HSE06 run on alpha-Al2O3 (R-3c), Sb on Al's site, charge -3, spin 1/2, about C1 symmetry, nucleus: Sb with 3 O at 2.12 to 2.34 Å, part of the defect and with the most spin (remark: this charge is never the stable one) finished: net f spin on the atom (in its PAW sphere) = 0.002 electrons